First-principles data

C2Gd2Mo2N in C2/m; r2SCAN meta-GGA; density ρ 8.76 g cm⁻³; signed distance to the hull of all other phases (positive above) 59 meV per atom; E_coh per atom 6.28 eV per atom; density of states at the Fermi level 0.35 per eV per atom
BSV2 in P63/mmc; r2SCAN meta-GGA; density ρ 5.22 g cm⁻³; signed distance to the hull of all other phases (positive above) 284 meV per atom; E_coh per atom 5.46 eV per atom; density of states at the Fermi level 0.49 per eV per atom
WS2 in P31m; r2SCAN+rVV10; density ρ 7.32 g cm⁻³; E_coh per atom 5.58 eV per atom [expt.: WS2 (C7, P63/mmc): density = 7.5 g/cm³; WS2 (P63/mmc): cohesive energy = 5.78 eV per atom]
As3BrHg2 in C2/c; r2SCAN+rVV10; density ρ 7.68 g cm⁻³; signed distance to the hull of all other phases (positive above) -33 meV per atom; E_coh per atom 2.23 eV per atom
LiMg2Sn in I4/mmm; r2SCAN meta-GGA; density ρ 3.44 g cm⁻³; signed distance to the hull of all other phases (positive above) 56 meV per atom; E_coh per atom 2.31 eV per atom; density of states at the Fermi level 0.24 per eV per atom
KZn(SO4)Cl in P3; r2SCAN meta-GGA; density ρ 2.62 g cm⁻³; signed distance to the hull of all other phases (positive above) 0 meV per atom; E_coh per atom 4.00 eV per atom
cubic potassium manganese trichloride; r2SCAN+U+rVV10; density ρ 2.68 g cm⁻³; signed distance to the hull of all other phases (positive above) 28 meV per atom [expt.: KMnCl3 (tetragonal perovskite): density = 2.67 g/cm³ (flotation in toluene)]
SrSbI in P4/nmm; r2SCAN+rVV10; density ρ 5.54 g cm⁻³; E_coh per atom 3.48 eV per atom; density of states at the Fermi level 0.166 per eV per atom
MgRhTlZr in F-43m; r2SCAN+rVV10; density ρ 9.33 g cm⁻³; E_coh per atom 4.31 eV per atom; density of states at the Fermi level 0.621 per eV per atom
ScI3 (scandium(III) iodide) in R-3, NM calculation; r2SCAN meta-GGA; density ρ 4.35 g cm⁻³; E_coh per atom 3.40 eV per atom [expt.: ScI3 (R-3): density = 4.65 g/cm³, cohesive energy = 3.23 eV per atom (heats of formation)]
CuS7Sm3Sn in P63; r2SCAN meta-GGA; density ρ 5.34 g cm⁻³; signed distance to the hull of all other phases (positive above) -15 meV per atom [expt.: density = 5.49 g/cm³ (hexagonal, calculated from X-ray cell)]
Ru2Sr in Fd-3m; r2SCAN meta-GGA; density ρ 8.27 g cm⁻³; E_coh per atom 4.45 eV per atom; density of states at the Fermi level 0.775 per eV per atom
Hf2O8SiTi in I-4m2; r2SCAN+rVV10; density ρ 6.81 g cm⁻³; signed distance to the hull of all other phases (positive above) 71 meV per atom; E_coh per atom 7.32 eV per atom
AlCl6Cs2In in Fm-3m; r2SCAN+rVV10; density ρ 3.45 g cm⁻³; signed distance to the hull of all other phases (positive above) 47 meV per atom; E_coh per atom 3.51 eV per atom
F7HfY in P21; r2SCAN meta-GGA; density ρ 4.81 g cm⁻³; signed distance to the hull of all other phases (positive above) 14 meV per atom; E_coh per atom 6.09 eV per atom
HgNa2PbTe4 in I-42m; r2SCAN meta-GGA; density ρ 6.30 g cm⁻³; signed distance to the hull of all other phases (positive above) 119 meV per atom; E_coh per atom 2.31 eV per atom; density of states at the Fermi level 0.10 per eV per atom
Cu2O9Y4 in I-42m, NM calculation; r2SCAN+rVV10; density ρ 5.04 g cm⁻³; E_coh per atom 6.15 eV per atom
LuNbB4 in P6/mmm; r2SCAN meta-GGA; density ρ 8.63 g cm⁻³; signed distance to the hull of all other phases (positive above) -35 meV per atom; E_coh per atom 6.79 eV per atom; density of states at the Fermi level 0.16 per eV per atom
AlLaPb in I41md; r2SCAN meta-GGA; density ρ 7.33 g cm⁻³; E_coh per atom 3.96 eV per atom; density of states at the Fermi level 0.289 per eV per atom
BiCuO2 in C2/m; DFT (PBEsol); density ρ 7.51 g cm⁻³
RbHfS2 in P63/mmc; r2SCAN+rVV10; density ρ 5.98 g cm⁻³; signed distance to the hull of all other phases (positive above) 52 meV per atom; E_coh per atom 5.10 eV per atom; density of states at the Fermi level 0.34 per eV per atom
Sc2Rh2H in P4/mmm; r2SCAN meta-GGA; density ρ 7.07 g cm⁻³; E_coh per atom 5.13 eV per atom; density of states at the Fermi level 0.273 per eV per atom
AsLiSnTe in Pca21; r2SCAN meta-GGA; density ρ 4.58 g cm⁻³; signed distance to the hull of all other phases (positive above) 43 meV per atom; E_coh per atom 2.99 eV per atom
VP4 in C2/c; r2SCAN meta-GGA; density ρ 3.51 g cm⁻³; E_coh per atom 4.09 eV per atom